First-principles data

Formula & Case & Theory & Remark & log k (base 10, k in s⁻¹) for the surface reaction from the adsorbed state at 250 °C \\
\hline
bare Cu(111) slab & reaction HfCp(NMe2)3 → Hf(C5H5)(NMe2)2* + NMe2* (HfCp(NMe2)3 = (cyclopentadienyl)tris(dimethylamido)hafnium) at a full inhibitor layer of CF3COOH (bound by CF3COOH → C2O2F3* + ½ H2; 6.1 per nm²), less one molecule per cell,, 1.48 nm² cell, gas at 10 Pa & transition-state theory on optB88-vdW//r2SCAN+rVV10 & not checked against measurements; a surface atom is drawn up, over an unknown barrier; from a constrained structure, not a true saddle; the adsorbed precursor is ionized, so this holds only at about one per cell; the inhibitors move aside, over an unknown barrier; with estimated vibrations & -3.5 \\
a-Al$_2$O$_3$ (7.2 OH/nm²) & reaction O-[C4H12NSi]* + Ru(EtCp)2 → O-Ru(EtCp)* + [C4H12NSi]EtCp (Ru(EtCp)2 = bis(ethylcyclopentadienyl)ruthenium) at a full inhibitor layer of bis(dimethylamino)dimethylsilane (bound by SiMe2(NMe2)2 + H* → SiC4H12N* + C2H7N; 1.8 per nm²), 1.11 nm² cell, gas at 10 Pa & transition-state theory on HSE06-D3(BJ)//r2SCAN+rVV10 & not checked against measurements; from a constrained structure, not a true saddle; one patch of a glass that a learned potential made; the slab has a lower form; with estimated vibrations & -49.2 \\